First-principles data

Calculations on Cu Σ3(111) with O_i at GB site 1 with LDA (SIESTA, on a learned potential's structure, single-ζ) yield a specific resistance of 0.8372 fΩ m².